Computed values

## initially unpassivated tungsten (110) surface with bromine adsorbed to an areal density of 14.2 atoms/nm², in-plane supercell area: 0.85 nm2
RPBE//r2SCAN+rVV10 results
remark: a rebuilt layer, which a real surface needn't reach; r2SCAN+rVV10 missed its lab check on level shifts
work function Φ: 4.99 eV
change in work function from the unmodified surface: 0.35 eV

## the reaction IrCl(CO)3* → IrCl(CO)2* + CO* on Al/Ir-terminated IrAl(110) precovered with 3.9 C2H5 per nm², 1.02 nm² cell
harmonic transition-state theory on rev-vdW-DF2 results
remark: this method missed its lab check on clean surfaces' barriers; any barrier to entering the layer is left out; may be too fast, as any rise to the separated fragments isn't counted
log10 of the unblocked reaction probability per gas-surface encounter at 300 °C (no blocking by the layer): 0.0

## amorphous In-Zn oxide (In:Zn = 1:2), Zn atom (with a share of the trapped electrons; neighbours O at 1.99, 2.03 and 2.13 Å; nearest metal Zn at 2.67 Å; 1.44 Å from the defect) at an O vacancy (charge 0; the missing O was bonded to 4 Zn; nearest metals Zn at 1.4 Å, Zn at 1.6 Å, Zn at 1.7 Å, Zn at 2.3 Å and Zn at 3.1 Å)
HSE06 ΔSCF on r2SCAN geometries results
remark: not checked against measurements; a learned potential made the glass
core-electron binding energy shift ΔCEBE of Zn 2p from the Zn mean in the defect-free film: 0.09 eV

## gas-phase reaction SiH2I2 + CH3CH2OH → SiHI2OCH2CH3 + H2
ωB97X-D3(BJ) results
Si–O internuclear separation for the new bond in the first-listed product: 1.62 Å
Si–O Mayer bond order in the first product (new bond): 1.28
Hirshfeld partial charge on the Si atom of the first product: 0.32 e
length of the new H-H bond in the second product: 0.76 Å
H–H Mayer bond order (newly formed bond, second product): 1.00

## gas-phase ion-pair formation e⁻ + Mg(NEtMe)2 → Mg(NEtMe)⁻ + NEtMe⁺ (rearranged) + e⁻
B2GP-PLYP-D3(BJ)//ωB97X-D3(BJ) results
remark: not checked against measurements
thermochemical threshold Eth(0 K): 7.11 eV

## non-crystalline In-Zn oxide of metal composition In:Zn = 2:1, O atom (bonded to 3 In and 1 Zn at 2.04 to 2.36 Å), melt-quench model no. 8, without defects
HSE06 on r2SCAN geometries results
remark: such values missed their lab check; a learned potential made the glass
oxygen-17 quadrupolar coupling C_Q: 3.32 MHz

## 16-formula-unit rock-salt MgO supercell with 2 Nb_Mg and 6 Li_Mg, lowest arrangement found, stress-free, space group Fmmm
r2SCAN+rVV10 results
remark: not checked against measurements
greatest distance of any O atom from its ideal site: 0.17 Å

## AlGa7As8 (F-43m, No. 216), Na(i) center, alloy with ordered site occupancies
DD-RSH-CAM + a hydrogenic model with r2SCAN's band mass results
remark: a lower state may be missing; spin-orbit coupling matters here, and is left out; this method missed its lab check
(1+/0) charge transition level above the VBM: 1.71 eV
(1+/0) charge transition level below the CBM: 0.00 eV

## C (Fd-3m), As on C's site next to Mg on C's site, charge 0, spin 1/2, about C3v symmetry, nucleus: C with 4 C at 1.49 to 1.55 Å, 4.84 Å from the atom with the most spin, mean of 3 alike
hybrid DFT (HSE06) results
¹³C hyperfine A-tensor eigenvalue closest to zero: 4.38 MHz
intermediate-magnitude principal value of the ¹³C hyperfine tensor: 4.42 MHz
A(¹³C) principal value (largest in magnitude): 7.16 MHz
core spin-polarisation contribution to the ¹³C Fermi contact term: -0.44 MHz

## Al3Ti (I4/mmm), free-standing 1.83 nm thick (101) film, D022 structure, 21 atomic layers, both faces Al-terminated and cut 0.87 Å above the next Al layer
PBEsol on rescaled r2SCAN geometries results
remark: this method missed its lab check on elements' work functions
work function Φ: 4.05 eV

## alpha-Al2O3 (R-3c), Y on Al's site next to Y on Al's site, charge 0
DFT (r2SCAN) results
remark: such values missed their lab check, which had only other elements
initial-state ΔBE(Al 2p) vs. defect-free crystal (single atom at r = 2.4 Å from defect center): -0.09 eV
initial-state ΔBE(Al 2p) vs. defect-free crystal (single atom at r = 4.2 Å from defect center): -0.10 eV
initial-state ΔBE(Al 2p) vs. defect-free crystal (single atom at r = 4.3 Å from defect center): -0.13 eV

## non-crystalline In-Ga oxide of metal composition In:Ga = 1:2, O atom (bonded to 1 In and 2 Ga; 3.98 Å from the defect) at an O vacancy holding two H (charge 0; as two H on metals; the missing O was bonded to 2 In and 1 Ga; nearest metals Ga at 1.9 Å, Ga at 2.7 Å, In at 2.9 Å, Ga at 3.2 Å and In at 3.3 Å)
DFT (r2SCAN) results
remark: not checked against measurements; a learned potential made the glass; with the core hole its sign may differ
initial-state O 1s core-level shift (CLS) from the mean O binding energy in the defect-free film: 0.10 eV
ΔEB(O 1s, initial state) with respect to the same site in the defect-free cell: -0.03 eV

## amorphous multicomponent oxide with In, Ga and Zn cations in a mole ratio of 2:1:2, O atom (neighbours Zn at 1.88 Å (which has 3 O), In at 2.01 Å (4 O), In at 2.08 Å (6 O); 2.96 Å from the defect) at an O vacancy holding one H (charge +1; as H on metal; the missing O was bonded to 1 In, 1 Ga and 1 Zn; nearest metals Ga at 1.9 Å, Zn at 2.2 Å, Zn at 2.7 Å, In at 3.0 Å and Ga at 3.7 Å)
DFT (r2SCAN) results
remark: such values missed their lab check; a learned potential made the glass
oxygen-17 quadrupolar coupling C_Q: 5.16 MHz
electric-field-gradient (EFG) asymmetry η: 0.14

## MgO, (Vac(Mg)–Na(Mg)) defect complex, charge 0, spin 3/2, about Cs symmetry, nucleus: O with 6 Mg at 2.07 to 2.14 Å, 2.8 Å from the atom with the most spin
r2SCAN on HSE06 geometries results
¹⁷O nuclear quadrupole coupling e²Qq/h: -1.18 MHz
∫(ρ↑ − ρ↓) dV over the atom's Voronoi cell: 0.070 electrons

## SiO2 on the polar faces of 4H-SiC, C atom (bonded to 4 Si at 1.79 to 1.86 Å; 2.5 Å from the defect's centre; 1.6 Å into the 4H-SiC from the interface at the Si face (0001) of 4H-SiC) at a C dangling bond (backed by three Si, a C adatom over a second-layer C) with N in place of the C (charge -1; spin moment 1 μB; 0.3 Å into the amorphous SiO2 from the interface at the Si face (0001) of 4H-SiC) in a stack
r2SCAN ΔSCF on HSE06 geometries results
remark: atoms' shifts narrowly missed their lab check; one small model of the interface; the mean of any spin-split line; its carriers may lie in a trap of the stack's own; atoms move off their sites
C 1s XPS peak shift toward higher binding energy relative to the mean line inside defect-free 4H-SiC: -1.24 eV

## the reaction SiBr2* → SiBr* + Br* on Si-terminated Mo5Si3(110)
rev-vdW-DF2 results
breaking Br-Si bond distance at the TS: 2.74 Å
modulus of the imaginary harmonic frequency of the transition structure on a rigid slab: 96 1/cm
net Bader charge of the adsorbate at the transition state: -0.43 e
ZPE correction to the forward barrier: -0.01 eV

## fluorinated monoclinic HfO2(001), with 7.6 bridging F per nm², F atom (bonded to B, and to Hf of the surface; one of 2 alike) of intact adsorbed BF3, coverage 0.95 per nm²
PBEsol ΔSCF on r2SCAN+rVV10 geometries results
remark: not checked against measurements; one of several forms of this termination; the surface is metastable, as it has a lower form
EB(F 1s) − EB(F 1s, F bonded to B in BF3 gas): -2.76 eV

## Ni(NO) adsorbed on Al-terminated Ni2Al3(10-11)
r2SCAN+rVV10//rev-vdW-DF2 results
remark: the same calculation in rev-vdW-DF2 missed its lab check; a ligand is bound by another atom than usual; some starts fell apart, so it may be short-lived
formation energy referenced to solid Ni and gas-phase NH3, H2O and H2: 1.35 eV

## amorphous multicomponent oxide with In, Ga and Zn cations in a mole ratio of 1:4:1, H atom (neighbours Ga at 1.66 Å (which has 4 O), Zn at 1.91 Å (5 O); nearest O at 2.47 and 2.56 Å) at interstitial H (charge -1; as H on metal; nearest metals Ga at 1.7 Å, Zn at 1.9 Å, Ga at 2.5 Å, Ga at 2.6 Å and Ga at 3.2 Å)
DFT (r2SCAN) results
remark: such values missed their lab check, which had only other elements; a learned potential made the glass; usually not the lowest form at this charge
electric quadrupole coupling constant C_Q of the ²H nucleus: 0.056 MHz
electric-field-gradient (EFG) asymmetry η: 0.07

## an O vacancy near the interface of amorphous Al2O3 on monolayer MoS2, 6.2 Å into the amorphous Al2O3 from interface 1, at a site bonded to 3 Al
HSE06+D3(BJ) results
remark: one site in one model
net spin moment, q = +1: 1 Bohr magnetons
d(Al–Al), shortest across the vacancy in the +1 charge state: 3.08 Å
largest atomic Hirshfeld spin population, on Al, charge state +1: 0.34 Bohr magnetons

## h-BN (P63/mmc, No. 194), (Si(B)–C(N)) defect complex, at the measured lattice, charge +1, spin 1/2, about Cs symmetry, nucleus: N with 2 B at 1.44 to 1.45 Å and 1 Si at 1.67 Å, 2.76 Å from the atom with the most spin, mean of 2 alike
hybrid DFT (HSE06) results
¹⁴N isotropic hyperfine coupling constant: 1.92 MHz
nitrogen-14 anisotropic hyperfine parameter (A∥ − a)/2: 1.09 MHz
¹⁴N quadrupole coupling constant e²qQ/h: -1.32 MHz
EFG asymmetry (Vxx − Vyy)/Vzz: 0.24
∫(ρ↑ − ρ↓) dV over the atom's Voronoi cell: 0.016 electrons
net s-electron spin within the atom's projector augmented-wave sphere: 0.001 electrons

## V2N (P-31m), Sn on V's site, rich limits set by the pure elements or spontaneous vacancies, ignoring other compounds
RPBE on r2SCAN geometries results
remark: not checked against measurements
heat of solution of bulk tin at the V-rich limit: 4.22 eV
heat of solution of bulk tin at the N-rich limit: 2.95 eV

## β-Ga2O3 (C2/m, No. 12), (Vac(O)–C(O)) defect complex, O sites: CN = 4 to Ga, d_avg = 2.01 Å, and CN = 3 to Ga, d_avg = 1.87 Å, M = 1 μB (q = -1), 0 μB (q = -2), metastable at q = -1
DD-r2SCAN results
remark: one charge is never the lowest (negative U); such values missed their lab check
vertical emission energy for radiative electron capture at charge state -1: 0.28 eV
vertical optical ionization energy, electron to the conduction band, initial charge state -2: 2.79 eV

## c(4×4)β reconstruction of clean GaAs(001), reaction CCl4(g) → CCl3* + Cl* (dissociative adsorption) at the two atoms of one dimer (bare As and bare As), mid-block dimer, 1.28 nm² periodic cell
r2SCAN+rVV10 results
remark: this method missed its lab check on barriers; its electronic state is in doubt; the path was followed in a higher electronic state; the saddle may be that of another motion
barrier height referenced to the adsorbed state: 1.14 eV
transition state energy with respect to the isolated reactants: 0.73 eV
energy barrier of the reverse step: 0.88 eV
overall barrier height, largest energy difference between any state and a later, higher one: 1.14 eV

## ZrC (Fm-3m, No. 225), vacancy-assisted Mg migration, Zr-site substitutional–vacancy pair, vacancy also on the Zr site
optB86b-vdW on r2SCAN geometries results
remark: not checked against measurements; a lower path may be missing; activation energies built on it missed their lab check
migration energy for three-dimensional diffusion: 5.77 eV
highest transition-state energy among the impurity hops, referenced to the ground-state impurity–vacancy complex: 3.49 eV

## SiH4 adsorbed on Ni/Si-terminated NiSi(111) precovered with 1.9 Me-amd per nm², 1.54 nm² cell, Me-amd: N,N'-dimethylacetamidinate
optB88-vdW//rev-vdW-DF2 results
remark: the same calculation in rev-vdW-DF2 missed its lab check on clean surfaces; an adsorbed state may be short-lived; the search may have missed a lower arrangement of the layer; the clean surface's cell may differ in width
shift in adsorption energy vs. the clean surface (positive if weaker): -0.06 eV

## AlNb3 (Pm-3n, No. 223), freestanding NW (wire axis ∥ [111], D = 0.63 nm), 16 atoms per unit cell, composition Al4Nb12
RPBE on rescaled r2SCAN geometries results
remark: not checked against measurements; partly reconstructed from the ideal cut
excess energy with respect to bulk at 0 K: 1.478 eV/atom
excess energy per unit nominal surface area at 0 K: 2.09 J m⁻²

## gas-phase protolysis Ru(dmpd)2 + N2H4 → Ru(NH2NH)(dmpd) + Hdmpd, Hdmpd: 2,4-dimethyl-1,3-pentadiene, dmpd: 2,4-dimethylpentadienyl
r2SCAN-D4//ωB97X-D3(BJ) results
remark: the same calculation in ωB97M-V missed its lab check on transition metals' reaction enthalpies
enthalpy change from reactants to products at 298 K: 108.1 kJ/mol

## N-terminated rock-salt TaN(111) / hcp Ru(0001) junction, bottom-up sequence, lattice matching 3:4 (surface cells), largest strain 0.2%, in-plane rotation of close-packed rows 30° per successive crystal
PBEsol+SOC + Landauer transport results
remark: the same calculation in r2SCAN missed its lab check on sharp joins of pure metals; an idealized interface; a layer is distorted or partly rebuilt
area-specific resistance: 5.41 fΩ m²
average reflection probability for electrons incident from the lower TaN: 89.5 %
mean electron reflection probability for incidence from the upper Ru: 90.0 %
Landauer conductance divided by cross-sectional area: 0.1659 ×10¹⁵ S/m²

## C2H5 adsorbed on Ir(111) precovered with 4.8 I per nm², 1.03 nm² cell
rev-vdW-DF2 results
smallest bond length between C of the adsorbate and Ir of the surface: 2.14 Å
longest C-H bond length in the adsorbate: 1.11 Å
C–C bond length in the adsorbate: 1.52 Å

## non-crystalline Ga-Zn oxide of metal composition Ga:Zn = 1:5, Zn atom (bonded to 5 O; 3.58 Å from the defect) at an O vacancy (charge 0; the missing O was bonded to 4 Zn; nearest metals Zn at 1.6 Å, Zn at 1.7 Å, Zn at 1.9 Å, Zn at 2.4 Å and Zn at 3.1 Å)
LAK on r2SCAN geometries results
remark: such values missed their lab check; a learned potential made the glass
C_Q(⁶⁷Zn): 14.2 MHz

## Ru (P63/mmc, No. 194), bound vacancy–argon pair, Ar coordinated by 12 Ru
DFT (r2SCAN) results
remark: rough, from a coarse k-mesh
V_rel: 7.1 Å3